Relaxed structures from a DFT study of interstitial Cu at the In core of the 30° Shockley partial in InP (F-43m)

They can include metastable forms and reference structures, such as a clean host or a free molecule. Learned potentials proposed many of the starting structures, and made any amorphous part.

The defect in the dipole's cell (CuIn288P288, charge +1), relaxed in r2SCAN:
577
Lattice="22.3452 -20.4671 0.9988 21.172 20.4671 -0.9253 0 0 16.707" pbc="T T T"
P 13.006 9.791 -0.402
In 27.542 7.225 -0.267
P 27.512 9.778 -0.261
In 15.436 10.628 -0.275
In 29.904 10.65 -0.341
P 17.895 6.388 -0.229
P 25.14 6.374 -0.202
In 20.313 7.226 -0.195
P 20.285 9.781 -0.208
In 22.698 10.628 -0.205
P 15.469 13.19 -0.249
P 22.7 13.184 -0.163
In 17.894 14.039 -0.172
In 25.105 14.034 -0.199
P 17.969 16.597 -0.078
P 25.131 16.59 -0.113
In 20.393 17.468 -0.056
In 15.856 0.443 0.034
In 22.932 0.413 0.019
P 13.52 -0.479 0.14
In 27.991 -2.984 0.234
In 13.548 -3.033 0.295
P 30.529 -7.23 0.394
P 32.975 -3.745 0.377
In 11.176 -6.565 0.487
In 32.949 -6.329 0.487
P 11.226 -4.05 0.496
P 8.736 -7.277 0.622
In 6.345 -3.001 0.741
In 35.417 -2.942 0.846
P 6.394 -0.439 0.874
In 4.06 0.471 0.996
P 42.967 -0.44 1.1
In 40.576 0.425 1.162
P 4.408 3.006 1.249
P 35.637 -0.404 1.272
In 6.86 3.835 1.307
P 6.922 6.392 1.423
In 35.938 3.896 1.516
P 9.976 -0.635 1.633
P 35.971 6.443 1.557
In 9.36 7.207 1.618
P 11.893 2.923 1.718
P 33.521 3.155 1.683
In 31.139 7.299 1.694
P 31.128 9.841 1.731
In 11.795 10.672 1.667
In 14.303 3.827 1.843
P 14.245 6.384 1.764
P 28.757 6.395 1.817
P 16.655 9.786 1.824
In 26.309 10.627 1.836
P 26.416 2.969 1.947
In 28.804 3.84 1.857
P 21.523 6.376 1.901
In 16.669 7.228 1.85
In 23.932 7.225 1.887
P 23.903 9.779 1.881
In 19.075 10.631 1.879
P 19.094 13.189 1.92
P 26.305 13.183 1.875
In 21.508 14.044 1.935
P 31.26 -0.46 1.956
P 19.183 2.976 1.952
In 21.595 3.822 1.965
P 21.568 16.601 2.03
In 23.979 17.468 2.001
P 24.166 -0.444 2.105
In 12.244 0.413 2.143
In 19.341 0.427 2.131
In 26.56 0.416 2.057
P 16.942 -0.427 2.184
In 33.498 0.675 2.185
P 19.528 -17.483 2.303
In 21.937 -16.618 2.254
P 22.005 -14.061 2.338
In 24.421 -13.21 2.343
In 21.994 -6.393 2.341
P 21.927 -3.838 2.264
In 17.1 -2.98 2.3
In 24.34 -2.995 2.271
In 17.205 -13.188 2.397
P 24.444 -10.651 2.374
P 17.202 -10.636 2.427
In 19.611 -9.792 2.377
In 26.865 -9.808 2.418
P 19.583 -7.237 2.359
P 26.856 -7.247 2.387
In 14.752 -6.403 2.449
P 14.707 -3.847 2.409
P 29.232 -3.839 2.357
In 31.65 -2.961 2.4
In 29.278 -6.4 2.462
In 9.962 -3.099 2.478
P 31.727 -10.684 2.563
In 12.375 -9.817 2.568
P 12.356 -7.268 2.611
P 34.164 -7.216 2.605
In 7.53 -6.429 2.716
In 36.602 -6.405 2.827
P 7.559 -3.879 2.777
In 7.826 0.433 2.804
P 36.664 -3.843 2.916
In 39.113 -3.015 3.017
P 2.976 -0.439 3.103
P 39.385 -0.465 3.233
In 0.588 0.435 3.163
In 37.003 0.367 3.34
P 8.136 2.932 3.379
P 37.089 2.951 3.575
In 10.593 3.727 3.746
P 10.585 6.311 3.729
In 34.776 7.269 3.662
In 32.345 4 3.785
P 32.341 6.523 3.787
In 13.001 7.213 3.834
P 13.007 9.787 3.773
In 29.919 10.672 3.826
P 30.015 2.98 3.938
In 27.549 7.238 3.91
P 27.524 9.793 3.916
In 15.432 10.635 3.902
P 15.457 13.199 3.93
P 15.526 2.972 3.969
In 17.952 3.818 4.025
In 25.215 3.827 4.031
P 17.888 6.375 3.95
P 25.148 6.381 3.974
In 20.306 7.222 3.984
P 20.287 9.78 3.968
In 22.7 10.633 3.973
P 22.716 13.192 4.012
In 17.884 14.038 4.01
In 25.124 14.052 3.978
In 30.095 0.412 4.053
P 22.816 2.97 4.061
P 17.947 16.596 4.114
P 25.192 16.613 4.061
In 20.368 17.463 4.127
P 27.724 -0.454 4.183
P 20.575 -0.439 4.205
In 15.658 0.427 4.235
In 22.964 0.419 4.182
P 23.132 -17.474 4.339
In 25.552 -16.61 4.343
In 20.717 -2.991 4.346
In 18.316 -16.628 4.4
P 25.629 -14.054 4.436
In 20.796 -13.209 4.432
P 23.207 -7.243 4.437
P 18.316 -3.841 4.381
P 25.566 -3.847 4.38
In 27.984 -2.997 4.419
P 13.22 -0.433 4.369
P 18.385 -14.067 4.474
In 28.054 -13.208 4.502
P 20.811 -10.65 4.464
P 28.091 -10.645 4.518
In 16.002 -9.798 4.527
In 23.227 -9.801 4.458
P 15.974 -7.248 4.52
In 18.377 -6.395 4.45
In 25.627 -6.404 4.464
In 13.475 -2.984 4.476
P 13.602 -10.658 4.624
In 30.519 -9.797 4.632
P 30.534 -7.22 4.57
P 32.993 -3.72 4.556
In 11.113 -6.354 4.671
In 32.954 -6.315 4.663
P 11.057 -3.764 4.689
P 8.73 -7.246 4.795
In 6.433 -2.995 4.908
In 35.472 -2.988 5.021
P 6.739 -0.437 4.998
In 33.669 0.601 4.963
In 4.295 0.429 5.137
P 42.884 -0.444 5.293
In 40.497 0.427 5.373
P 4.446 2.984 5.414
P 35.879 -0.488 5.483
In 6.884 3.818 5.464
P 6.933 6.381 5.585
In 35.977 3.862 5.706
P 35.962 6.416 5.74
In 9.364 7.206 5.787
In 11.795 10.671 5.84
P 11.841 2.888 5.925
P 33.521 3.137 5.876
P 14.23 6.361 5.945
In 31.118 7.324 5.872
P 31.123 9.86 5.907
In 14.273 3.796 6.032
In 28.817 3.832 6.023
P 28.754 6.388 5.995
In 16.657 7.216 6.025
P 16.649 9.777 5.997
In 26.308 10.622 6.013
P 31.428 -0.405 6.146
P 19.19 2.976 6.125
P 26.423 2.976 6.128
In 21.6 3.822 6.141
P 21.526 6.376 6.076
In 23.935 7.223 6.063
P 23.902 9.777 6.057
In 19.071 10.625 6.054
P 19.096 13.184 6.092
P 26.299 13.175 6.058
In 21.51 14.043 6.106
In 26.516 0.424 6.243
P 21.576 16.602 6.193
In 23.985 17.478 6.158
P 16.965 -0.436 6.281
P 24.136 -0.449 6.295
In 19.359 0.426 6.267
In 21.925 -16.615 6.431
P 21.921 -3.842 6.449
P 19.512 -17.482 6.477
P 22 -14.057 6.514
In 24.415 -13.198 6.521
P 24.447 -10.64 6.549
P 19.578 -7.241 6.543
In 21.99 -6.398 6.521
P 14.709 -3.854 6.535
P 29.271 -3.805 6.535
In 17.1 -2.987 6.455
In 24.332 -2.999 6.451
In 17.198 -13.199 6.575
P 17.197 -10.644 6.612
In 19.607 -9.798 6.557
In 26.87 -9.797 6.598
P 26.869 -7.233 6.564
In 14.758 -6.408 6.605
In 29.294 -6.378 6.638
In 31.714 -2.958 6.621
In 12.102 0.405 6.564
P 31.729 -10.686 6.737
In 12.376 -9.817 6.7
P 12.359 -7.271 6.698
P 34.163 -7.219 6.779
Cu 32.041 1.666 6.828
In 7.524 -6.445 6.906
In 9.926 -3.099 6.918
In 36.599 -6.409 7.021
P 7.527 -3.9 6.999
P 36.652 -3.849 7.133
In 39.093 -2.999 7.209
P 3.007 -0.427 7.19
In 7.681 0.45 7.231
In 0.613 0.436 7.279
P 39.316 -0.446 7.463
In 36.93 0.446 7.62
P 8.091 2.968 7.581
P 9.931 -0.626 7.743
P 37.108 2.998 7.789
In 34.79 7.308 7.842
In 10.561 3.746 7.942
P 10.575 6.324 7.908
P 13.006 9.79 7.949
P 32.345 6.578 7.965
In 12.996 7.216 8.011
In 29.902 10.652 8.012
P 15.555 2.977 8.141
P 30.067 2.954 8.086
In 32.397 4.084 8.051
P 17.894 6.388 8.125
In 27.546 7.22 8.093
P 20.284 9.782 8.146
P 27.513 9.774 8.095
In 15.435 10.628 8.079
In 22.697 10.629 8.149
P 15.469 13.19 8.107
P 22.812 2.967 8.241
In 17.967 3.837 8.195
In 25.215 3.821 8.215
P 25.142 6.374 8.154
In 20.312 7.227 8.159
P 22.7 13.185 8.191
In 17.894 14.039 8.183
In 25.105 14.036 8.155
P 25.131 16.591 8.24
P 27.703 -0.468 8.339
In 30.078 0.344 8.278
P 17.969 16.597 8.278
In 20.393 17.468 8.299
P 20.531 -0.433 8.391
In 15.857 0.444 8.387
In 22.933 0.415 8.373
P 23.138 -17.475 8.503
In 25.562 -16.614 8.5
In 20.7 -2.984 8.524
P 13.521 -0.478 8.493
In 18.342 -16.616 8.586
P 25.631 -14.057 8.601
In 20.8 -13.206 8.611
P 20.816 -10.648 8.641
In 23.23 -9.802 8.637
P 23.21 -7.245 8.613
In 18.365 -6.386 8.629
In 25.627 -6.407 8.64
P 25.564 -3.85 8.554
P 18.294 -3.83 8.56
In 13.548 -3.033 8.648
In 27.983 -3.014 8.596
P 18.389 -14.059 8.654
In 28.06 -13.223 8.669
P 28.091 -10.657 8.692
In 15.993 -9.783 8.705
P 15.957 -7.23 8.701
P 30.528 -7.23 8.748
P 13.581 -10.61 8.8
In 30.517 -9.807 8.806
In 11.176 -6.564 8.839
In 32.952 -6.344 8.846
P 11.226 -4.049 8.849
P 32.99 -3.756 8.76
P 8.736 -7.276 8.974
In 6.346 -3.002 9.093
In 35.433 -2.932 9.212
P 6.394 -0.44 9.227
In 4.061 0.471 9.349
P 42.966 -0.441 9.455
In 40.574 0.423 9.524
P 35.617 -0.396 9.636
P 4.407 3.005 9.601
In 6.859 3.834 9.66
P 6.921 6.391 9.776
In 35.945 3.9 9.895
P 35.972 6.446 9.917
P 9.976 -0.636 9.986
In 9.359 7.205 9.972
In 11.796 10.666 10.021
P 11.892 2.923 10.071
P 33.536 3.144 10.068
P 14.244 6.384 10.117
In 31.126 7.326 10.089
P 31.125 9.861 10.092
In 14.302 3.827 10.197
In 28.856 3.802 10.229
P 28.768 6.366 10.166
In 16.668 7.228 10.204
In 23.933 7.225 10.242
P 16.654 9.785 10.177
P 23.903 9.78 10.234
In 19.074 10.631 10.233
In 26.31 10.627 10.191
P 26.305 13.182 10.229
P 19.183 2.976 10.304
P 26.446 2.967 10.296
In 21.594 3.822 10.319
P 21.523 6.376 10.254
P 19.094 13.189 10.274
In 21.508 14.044 10.289
P 31.271 -0.476 10.353
In 26.548 0.415 10.442
P 21.569 16.601 10.383
In 23.979 17.469 10.355
P 16.944 -0.426 10.537
P 24.158 -0.447 10.464
In 12.244 0.412 10.497
In 19.343 0.427 10.485
In 21.941 -16.619 10.606
P 21.924 -3.839 10.617
In 24.336 -2.998 10.628
P 19.533 -17.485 10.656
P 22.004 -14.061 10.69
In 24.421 -13.212 10.696
P 24.443 -10.653 10.727
In 19.612 -9.792 10.731
P 26.853 -7.252 10.741
P 19.582 -7.237 10.713
In 21.993 -6.394 10.695
P 29.227 -3.848 10.718
In 17.101 -2.978 10.653
In 33.506 0.664 10.677
In 17.208 -13.187 10.755
P 17.203 -10.635 10.781
In 26.864 -9.812 10.773
In 14.753 -6.4 10.803
In 29.275 -6.408 10.819
P 14.708 -3.844 10.763
In 9.962 -3.1 10.832
In 31.649 -2.977 10.777
P 31.727 -10.686 10.917
In 12.377 -9.81 10.924
P 12.357 -7.262 10.964
P 34.167 -7.225 10.962
In 7.53 -6.43 11.071
P 7.559 -3.88 11.131
In 36.602 -6.405 11.183
In 7.826 0.432 11.158
P 36.666 -3.844 11.28
In 39.114 -3.011 11.374
P 2.977 -0.439 11.456
In 0.59 0.435 11.517
P 39.372 -0.461 11.591
In 36.985 0.373 11.704
P 8.135 2.932 11.732
P 37.108 2.957 11.938
In 34.776 7.28 12.023
In 10.592 3.726 12.099
P 10.584 6.31 12.082
P 13.007 9.785 12.129
In 32.384 3.997 12.184
P 32.345 6.523 12.153
In 13.001 7.212 12.188
In 29.917 10.675 12.193
P 15.525 2.972 12.322
P 30.048 2.958 12.314
P 17.887 6.374 12.303
P 25.151 6.378 12.325
In 20.306 7.222 12.337
In 27.555 7.229 12.259
P 20.286 9.78 12.322
P 27.525 9.786 12.266
In 15.432 10.634 12.256
In 22.699 10.633 12.326
P 15.458 13.198 12.284
In 25.124 14.052 12.331
P 22.82 2.97 12.41
In 17.952 3.818 12.378
In 25.223 3.823 12.378
P 22.716 13.192 12.366
In 17.884 14.039 12.364
P 25.192 16.613 12.415
P 27.728 -0.457 12.55
In 22.964 0.419 12.544
In 30.116 0.379 12.472
P 17.949 16.597 12.468
In 20.369 17.463 12.481
P 20.574 -0.438 12.561
In 15.658 0.427 12.589
P 23.133 -17.474 12.692
In 25.553 -16.611 12.697
P 25.559 -3.85 12.734
P 18.316 -3.84 12.734
In 20.717 -2.99 12.701
P 13.219 -0.433 12.723
In 18.328 -16.626 12.755
P 18.391 -14.064 12.829
P 25.628 -14.055 12.789
In 20.8 -13.208 12.785
P 20.812 -10.648 12.818
In 23.227 -9.802 12.812
P 23.206 -7.244 12.791
In 18.378 -6.393 12.804
In 25.625 -6.407 12.818
In 13.475 -2.983 12.83
In 27.975 -3.002 12.779
In 28.053 -13.21 12.856
P 28.09 -10.648 12.872
In 16.004 -9.794 12.881
P 15.975 -7.244 12.874
P 30.532 -7.227 12.925
P 32.993 -3.74 12.912
P 13.603 -10.648 12.978
In 30.518 -9.802 12.985
In 11.113 -6.354 13.027
In 32.953 -6.325 13.02
P 11.057 -3.764 13.043
P 8.729 -7.244 13.153
In 6.434 -2.995 13.261
In 35.461 -2.974 13.376
P 6.74 -0.437 13.351
In 4.295 0.429 13.491
In 33.59 0.658 13.482
P 42.885 -0.444 13.645
In 40.498 0.428 13.724
P 35.833 -0.47 13.831
P 4.446 2.984 13.768
In 6.884 3.818 13.818
P 6.932 6.38 13.939
In 35.96 3.902 14.038
P 35.98 6.448 14.095
In 9.364 7.205 14.141
P 33.574 3.104 14.227
In 11.795 10.67 14.196
P 11.841 2.889 14.279
P 14.229 6.361 14.3
P 28.756 6.392 14.345
In 31.133 7.31 14.255
P 31.125 9.85 14.267
In 14.273 3.796 14.386
In 28.807 3.835 14.37
P 21.526 6.375 14.428
In 16.657 7.216 14.379
In 23.935 7.221 14.414
P 16.65 9.776 14.351
P 23.902 9.776 14.409
In 19.072 10.624 14.408
In 26.309 10.619 14.363
P 19.097 13.183 14.445
P 26.299 13.173 14.41
P 31.474 -0.388 14.535
P 19.191 2.975 14.477
P 26.416 2.969 14.476
In 21.602 3.822 14.489
In 21.511 14.043 14.459
P 21.577 16.601 14.547
In 23.986 17.478 14.512
P 16.964 -0.436 14.635
In 19.357 0.426 14.621
In 26.528 0.415 14.62
P 24.142 -0.448 14.653
P 19.518 -17.481 14.833
In 21.928 -16.615 14.786
P 21.922 -3.84 14.804
In 17.1 -2.987 14.81
In 24.332 -2.997 14.808
P 22.001 -14.057 14.868
In 17.211 -13.185 14.93
In 24.416 -13.199 14.875
P 24.446 -10.642 14.903
In 19.613 -9.791 14.912
P 19.58 -7.236 14.898
P 26.865 -7.238 14.917
In 21.992 -6.395 14.876
P 14.708 -3.855 14.889
P 29.258 -3.819 14.886
In 31.679 -2.915 14.932
In 12.102 0.405 14.918
P 17.204 -10.633 14.966
In 26.868 -9.799 14.952
In 14.758 -6.409 14.96
In 29.288 -6.384 14.992
P 31.729 -10.687 15.091
In 12.374 -9.818 15.058
P 12.359 -7.271 15.053
P 34.163 -7.222 15.136
In 7.523 -6.443 15.263
In 9.926 -3.099 15.272
In 36.597 -6.407 15.371
P 7.526 -3.898 15.354
P 36.65 -3.847 15.48
P 3.009 -0.427 15.544
In 39.091 -2.997 15.561
In 0.614 0.437 15.631
In 7.681 0.45 15.585
P 39.314 -0.444 15.812
In 36.928 0.454 15.944
P 8.091 2.968 15.935
P 9.932 -0.626 16.097
P 37.105 3.008 16.119
In 34.763 7.289 16.192
In 10.561 3.746 16.296
In 32.354 3.921 16.297
P 10.575 6.325 16.262
P 32.352 6.469 16.312
In 12.996 7.217 16.365
In 30.159 0.456 16.545
P 15.556 2.977 16.495
P 29.995 3.003 16.468
In 17.969 3.837 16.548
P 22.806 2.966 16.592
In 25.208 3.821 16.56
P 20.529 -0.434 16.745
P 27.776 -0.438 16.691
P 23.139 -17.475 16.859
In 18.337 -16.616 16.938
In 25.562 -16.613 16.855
P 18.293 -3.832 16.914
P 25.574 -3.84 16.907
In 20.699 -2.985 16.879
P 18.394 -14.057 17.007
P 25.631 -14.056 16.955
In 20.803 -13.204 16.965
In 28.06 -13.222 17.023
P 28.091 -10.656 17.046
P 20.819 -10.646 16.995
In 23.232 -9.798 16.991
P 23.215 -7.241 16.967
In 18.363 -6.389 16.983
In 25.632 -6.398 16.993
In 15.986 -9.791 17.059
P 15.955 -7.236 17.055
P 13.575 -10.624 17.154
In 30.517 -9.805 17.16
